Simulation summary

crystal, system, functional, remark, C_Q (e²qQ/h) of ¹⁷O [MHz], EFG tensor asymmetry
amorphous InGaZnO4, "O atom (neighbours Ga at 1.95 Å (which has 5 O), Zn at 2.06 Å (4 O), In at 2.12 Å (5 O), In at 2.29 Å (5 O); 1.58 Å from the defect) at an O vacancy (charge +2; the missing O was bonded to 1 In, 1 Ga and 2 Zn; nearest metals Ga at 2.0 Å, Zn at 2.1 Å, Zn at 2.2 Å, In at 2.4 Å and Ga at 3.5 Å)", HSE06 on r2SCAN geometries, such values missed their lab check; a learned potential made the glass, -3.01, 0.65